First-principles data

Calculations on a Zn atom (bonded to 4 O; 3.52 Å from the defect) at interstitial H (charge -1; as H on metal; nearest metals Zn at 1.6 Å, In at 1.8 Å, Zn at 2.4 Å, Zn at 2.9 Å and Zn at 3.1 Å) in amorphous In-Zn oxide (In:Zn = 1:2) with DFT (r2SCAN) (remark: such values missed their lab check; a learned potential made the glass; usually not the lowest form at this charge) yield a ⁶⁷Zn quadrupole coupling constant (C_Q) of 23.1 MHz and an EFG tensor asymmetry of 0.62.
With DFT (r2SCAN), we obtain for a Zn atom (bonded to 3 O; to 4 O without the defect; 1.34 Å from the defect) at an O vacancy with one H 3.7 Å away (charge -1; as H on metal; the missing O was bonded to 4 Zn; the metals nearest to the vacant site are Zn at 1.3 Å, Zn at 1.7 Å, Zn at 1.7 Å, Zn at 2.8 Å and In at 3.3 Å) in In-Zn-O in the amorphous phase (In:Zn at. ratio 1:3) (remark: such values missed their lab check; a learned potential made the glass; it may ionize in a larger cell; metals trap two of the electrons, and in HSE06 such forms are almost never as stable as charge +1; includes a lasting rearrangement of the glass) a ⁶⁷Zn quadrupole coupling constant (C_Q) of 30.8 MHz and an EFG tensor asymmetry of 0.16.
With DFT (r2SCAN), we obtain for a Zn atom (with a share of the trapped electrons; neighbours O at 1.99, 2.00 and 2.06 Å; nearest metal Ga at 2.56 Å; 4.32 Å from the defect) at interstitial H (charge -1; as a hydroxyl; nearest metals Ga at 2.4 Å, Ga at 2.4 Å, Ga at 2.7 Å, Zn at 2.8 Å and Ga at 3.1 Å) in amorphous Ga-Zn oxide (Ga:Zn = 2:1) (remark: such values missed their lab check; a learned potential made the glass; metals trap two of the electrons; includes a lasting rearrangement of the glass; the sign means little, as η is near 1) a ⁶⁷Zn quadrupole coupling constant (C_Q) of -12.3 MHz and an EFG tensor asymmetry of 0.96.
Calculations on a Zn atom (bonded to 5 O; to 4 O without the defect; 3.18 Å from the defect) at an O vacancy (charge +2; the missing O was bonded to 2 Ga and 1 Zn; nearest metals Ga at 2.1 Å, Ga at 2.4 Å, Ga at 2.8 Å, Ga at 3.0 Å and Zn at 3.2 Å) in amorphous In-Ga-Zn oxide (In:Ga:Zn = 1:4:1) with DFT (r2SCAN) (remark: such values missed their lab check; a learned potential made the glass; the sign means little, as η is near 1) yield a ⁶⁷Zn quadrupole coupling constant (C_Q) of -30.5 MHz and an EFG tensor asymmetry of 0.93.
With LAK on r2SCAN geometries, we obtain for a Zn atom (bonded to 4 O; 3.87 Å from the defect) at interstitial H (charge -1; as a hydroxyl; nearest metals Zn at 2.4 Å, Zn at 2.5 Å, Zn at 2.6 Å, Zn at 2.6 Å and Ga at 3.2 Å) in Ga-Zn-O in the amorphous phase (Ga:Zn at. ratio 1:2) (remark: such values missed their lab check; a learned potential made the glass; metals trap two of the electrons, and in HSE06 such forms are almost never as stable as charge +1; includes a lasting rearrangement of the glass) a ⁶⁷Zn quadrupole coupling constant (C_Q) of 28.0 MHz.
Calculations on a Zn atom (bonded to 4 O; 2.78 Å from the defect) at interstitial H (charge -1; as a hydroxyl; nearest metals Zn at 2.2 Å, In at 2.4 Å, In at 2.6 Å, Zn at 2.7 Å and Zn at 2.8 Å) in a-InGaZnO (In:Ga:Zn = 2:1:3) with DFT (r2SCAN) (remark: such values missed their lab check; a learned potential made the glass; it may ionize in a larger cell; metals trap two of the electrons, and in HSE06 such forms are almost never as stable as charge +1) yield a ⁶⁷Zn quadrupole coupling constant (C_Q) of 26.6 MHz and an EFG tensor asymmetry of 0.14.
Calculations on a Zn atom (bonded to 4 O; 3.16 Å from the defect) at interstitial H (charge +1; as a hydroxyl; nearest metals Zn at 2.2 Å, Zn at 2.4 Å, Zn at 2.4 Å, Zn at 2.7 Å and In at 2.7 Å) in In-Zn-O in the amorphous phase (In:Zn at. ratio 1:5) with HSE06 on r2SCAN geometries (remark: such values missed their lab check; a learned potential made the glass; includes a lasting rearrangement of the glass) yield a ⁶⁷Zn quadrupole coupling constant (C_Q) of 34.8 MHz.
Calculations on a Zn atom (neighbours O at 1.87, 1.91 and 2.03 Å; nearest metal Zn at 3.13 Å; 2.4 Å from the defect) at interstitial H (charge +1; as a hydroxyl; nearest metals Zn at 2.4 Å, In at 2.6 Å, Zn at 2.8 Å, Ga at 3.2 Å and Ga at 3.4 Å) in amorphous In-Ga-Zn oxide (In:Ga:Zn = 3:2:1) with DFT (r2SCAN) (remark: such values missed their lab check; a learned potential made the glass) yield a ⁶⁷Zn quadrupole coupling constant (C_Q) of 46.9 MHz and an EFG tensor asymmetry of 0.66.
Calculations on a Zn atom (bonded to 4 O at 1.91 to 2.05 Å) in Ga-Zn-O in the amorphous phase (Ga:Zn at. ratio 1:1) (quenched sample no. 7, free of defects) with DFT (r2SCAN) (remark: such values missed their lab check; a learned potential made the glass) yield a ⁶⁷Zn quadrupole coupling constant (C_Q) of 17.1 MHz and an EFG tensor asymmetry of 0.04.
Calculations on a Zn atom (bonded to 3 O and 1 H; to 4 O without the defect; 1.67 Å from the defect) at an O vacancy holding one H (charge +1; as H on metal; the missing O was bonded to 4 Zn; nearest metals Zn at 1.9 Å, Zn at 2.0 Å, Zn at 2.0 Å, Zn at 2.4 Å and Zn at 3.1 Å) in Ga-Zn-O in the amorphous phase (Ga:Zn at. ratio 1:5) with HSE06 on r2SCAN geometries (remark: such values missed their lab check; a learned potential made the glass) yield a ⁶⁷Zn quadrupole coupling constant (C_Q) of -18.5 MHz.
With HSE06 on r2SCAN geometries, we obtain for a Zn atom (bonded to 5 O at 2.02 to 2.16 Å) in amorphous Ga-Zn oxide (Ga:Zn = 5:1) (defect-free, quenched sample 8) (remark: such values missed their lab check; a learned potential made the glass) a ⁶⁷Zn quadrupole coupling constant (C_Q) of 11.5 MHz.
With LAK on r2SCAN geometries, we obtain for a Zn atom (bonded to 4 O; 2.32 Å from the defect) at an O vacancy (charge 0; the missing O was bonded to 1 In and 3 Zn; nearest metals Zn at 1.5 Å, In at 1.9 Å, Zn at 2.3 Å, Zn at 2.5 Å and Zn at 3.7 Å) in a-InGaZnO (In:Ga:Zn = 2:1:2) (remark: such values missed their lab check; a learned potential made the glass) a ⁶⁷Zn quadrupole coupling constant (C_Q) of -21.7 MHz.
Calculations on a Zn atom (bonded to 4 O; 2.50 Å from the defect) at an O vacancy holding two H (charge +2; as one H on metal and a hydroxyl; the missing O was bonded to 1 In and 2 Zn; nearest metals Zn at 1.9 Å, Zn at 2.0 Å, In at 2.1 Å, In at 3.3 Å and Ga at 3.4 Å) in amorphous In-Ga-Zn oxide (In:Ga:Zn = 3:1:2) with LAK on r2SCAN geometries (remark: such values missed their lab check; a learned potential made the glass) yield a ⁶⁷Zn quadrupole coupling constant (C_Q) of 18.8 MHz.
With HSE06 on r2SCAN geometries, we obtain for a Zn atom (bonded to 4 O; to 5 O without the defect; 2.26 Å from the defect) at interstitial H (charge -1; as a hydroxyl; nearest metals Zn at 2.3 Å, In at 2.5 Å, Ga at 2.8 Å, In at 3.0 Å and Zn at 3.2 Å) in amorphous In-Ga-Zn oxide (In:Ga:Zn = 5:1:6) (remark: such values missed their lab check; a learned potential made the glass; it may ionize in a larger cell; metals trap two of the electrons, and in HSE06 such forms are almost never as stable as charge +1; includes a lasting rearrangement of the glass) a ⁶⁷Zn quadrupole coupling constant (C_Q) of 26.0 MHz.
Calculations on a Zn atom (with a share of the trapped electrons; neighbours O at 1.94 and 1.98 Å; nearest metal Zn at 2.43 Å; 3.74 Å from the defect) at an O vacancy holding one H (charge -1; as H on metal; the missing O was bonded to 2 Ga and 2 Zn; nearest metals Ga at 1.8 Å, Zn at 2.2 Å, Ga at 2.4 Å, Zn at 3.3 Å and Ga at 3.6 Å) in amorphous In-Ga-Zn oxide (In:Ga:Zn = 1:3:2) with DFT (r2SCAN) (remark: such values missed their lab check; a learned potential made the glass; metals trap two of the electrons, and in HSE06 such forms are almost never as stable as charge +1) yield a ⁶⁷Zn quadrupole coupling constant (C_Q) of 43.8 MHz and an EFG tensor asymmetry of 0.27.
With LAK on r2SCAN geometries, we obtain for a Zn atom (bonded to 4 O; 3.76 Å from the defect) at an O vacancy (charge 0; the missing O was bonded to 2 In, 1 Ga and 1 Zn; nearest metals Ga at 1.6 Å, In at 1.9 Å, Zn at 2.3 Å, In at 2.7 Å and Ga at 3.0 Å) in a-InGaZnO (In:Ga:Zn = 1:1:2) (remark: such values missed their lab check; a learned potential made the glass; includes a lasting rearrangement of the glass) a ⁶⁷Zn quadrupole coupling constant (C_Q) of -22.4 MHz.
Calculations on a Zn atom (bonded to 4 O; 3.73 Å from the defect) at an O vacancy (charge 0; the missing O was bonded to 1 In and 2 Ga; nearest metals Ga at 1.5 Å, Ga at 1.8 Å, In at 2.9 Å, In at 2.9 Å and Zn at 3.2 Å) in amorphous In-Ga-Zn oxide (In:Ga:Zn = 1:2:1) with LAK on r2SCAN geometries (remark: such values missed their lab check; a learned potential made the glass) yield a ⁶⁷Zn quadrupole coupling constant (C_Q) of 26.0 MHz.
Calculations on a Zn atom (bonded to 5 O; 3.94 Å from the defect) at an O vacancy with one H 3.7 Å away (charge -1; as H on metal; the missing O was bonded to 1 In, 1 Ga and 2 Zn; the metals nearest to the vacant site are Zn at 1.6 Å, In at 2.0 Å, In at 2.2 Å, Zn at 2.3 Å and Ga at 3.0 Å) in a-InGaZnO (In:Ga:Zn = 4:2:3) with DFT (r2SCAN) (remark: such values missed their lab check; a learned potential made the glass; it may ionize in a larger cell; metals trap two of the electrons, and in HSE06 such forms are almost never as stable as charge +1) yield a ⁶⁷Zn quadrupole coupling constant (C_Q) of 13.5 MHz and an EFG tensor asymmetry of 0.68.
Calculations on a Zn atom (bonded to 5 O; 3.39 Å from the defect) at an O vacancy (charge +2; the missing O was bonded to 4 Zn; nearest metals Zn at 2.3 Å, Zn at 2.4 Å, Zn at 2.4 Å, Zn at 3.3 Å and Zn at 3.4 Å) in amorphous form of InGaZnO4 with HSE06 on r2SCAN geometries (remark: such values missed their lab check; a learned potential made the glass; the sign means little, as η is near 1) yield a ⁶⁷Zn quadrupole coupling constant (C_Q) of -13.7 MHz.
With DFT (r2SCAN), we obtain for a Zn atom (bonded to 3 O and 1 H; to 4 O without the defect; 2.00 Å from the defect) at an O vacancy holding two H (charge +2; as one H on metal and a hydroxyl; the missing O was bonded to 2 In and 2 Zn; nearest metals In at 1.9 Å, Zn at 2.1 Å, Zn at 2.2 Å, Ga at 3.1 Å and In at 3.2 Å) in a-InGaZnO (In:Ga:Zn = 1:1:4) (remark: such values missed their lab check; a learned potential made the glass) a ⁶⁷Zn quadrupole coupling constant (C_Q) of 37.7 MHz and an EFG tensor asymmetry of 0.16.